Compound; Space group; Functional; Result
LaPd₃B; #99; r²SCAN; "permittivity at 633 nm (ε1) -0.56; permittivity at 633 nm (ε2) 19"
CsLiThBr₆; #163; r²SCAN+rVV10; "mean Bader basin volume (Cs) 39.7 Å³; mean Bader basin volume (Li) 4.0 Å³; mean Bader basin volume (Th) 21.3 Å³; mean Bader basin volume (Br) 42.3 Å³"
Hf₄AlC₂S; #187; r²SCAN; "states at Fermi level with spin-orbit coupling 0.20 per eV per atom; cohesive energy with spin-orbit coupling 6.86 eV/atom"
C6H8NNaO5; Ima2; r²SCAN + spin-orbit coupling; "valence spin splitting 0.00 meV; conduction spin splitting 0.00 meV"
Ni₅CuSb₂; #139; r²SCAN; "electrons per atom (filled shells, Ni 3d) 8.9; band centre from the Fermi level (filled shells, Ni 3d) -2.00 eV; electrons per atom (filled shells, Cu 3d) 9.7; band centre from the Fermi level (filled shells, Cu 3d) -3.51 eV; electrons per atom (filled shells, Sb 5s) 1.6; band centre from the Fermi level (filled shells, Sb 5s) -10.98 eV"
Sc₆Ni₁₆Ga₇; #225; r²SCAN; "reflectance (450 nm) 49 %; reflectance (550 nm) 56 %; reflectance (633 nm) 61 %; reflectance (650 nm) 61 %"
Tl₂HgSiSe₄; #121; r²SCAN+rVV10 shifted to the HSE06 gap; "refractive index at 589 nm (across c) 3.73; refractive index at 589 nm (along c) 3.62"
Nb₂Rh₃Zn; #123; r²SCAN; "interband ε2 (3 eV) 19; interband ε2 (5 eV) 13"
Ra₄Au; #221; r²SCAN; "mean Bader basin volume (Ra) 65.1 Å³; mean Bader basin volume (Au) 49.2 Å³"
Tl₃TeF; #221; HSE06; computed band gap 0.4 eV
α-In(IO₃)₃; -; HSE06; "computed least direct gap 5.03 eV; computed band gap with spin-orbit coupling 4.97 eV; computed least direct gap with spin-orbit coupling 4.97 eV"
MoRhIr₂; #38; r²SCAN; energy of formation -0.3 eV per atom
C₁₁H₉N₅O₈; #9; r²SCAN + spin-orbit coupling; "valence spin splitting 0.00 meV; conduction spin splitting 0.00 meV"
TiWC; P21/c; r²SCAN; "electrons per atom (filled shells, Ti 3d) 2.8; band centre from the Fermi level (filled shells, Ti 3d) -2.39 eV; electrons per atom (filled shells, W 5d) 4.8; band centre from the Fermi level (filled shells, W 5d) -3.32 eV; electrons per atom (filled shells, C 2p) 3.3; band centre from the Fermi level (filled shells, C 2p) -4.87 eV"
CaLaMg₄; #216; r²SCAN; "shear modulus 22.4 GPa; Young's modulus 55.3 GPa; Poisson ratio 0.23; density 2.70 g/cm³; hydrostatic bulk modulus 34.5 GPa; universal anisotropy index 0.38"
La₂CuAu₃Ge₄; #115; r²SCAN; mean interband ε2 from 800 to 2500 nm 28